Calculated properties

Fr2NiCl6 (space group Fm-3m), neutral Cl vacancy, 36-atom cell by PBEsol => total spin magnetic moment of the cell 1 μB, highest spin magnetic moment among all atomic sites 0.635 μB
rhombohedral Sc4Sb3AsO12 (space group R3m, No. 160) by MACE-MPA-0+D3(BJ) (machine-learned potential) => ΘD (elastic) 384.7 K
tetragonal DyCuOSe (space group P4/nmm, No. 129) by HSE06 (remark: not the ground state) => net spin moment 1.25 μB/atom
LaPrMo4Si4C2 (space group I4/mmm) by PBEsol => cell volume per atom 15.9 A^3/atom